First-principles data

At the PBEsol, on the structure from r2SCAN level, MnCN2 (R-3m) shows an electronic dielectric constant calculated with PBEsol of 7.53. According to PBEsol, on the structure from r2SCANh, monoclinic AlNbO4 (C2/m) has an electronic dielectric constant calculated with PBEsol of 4.18.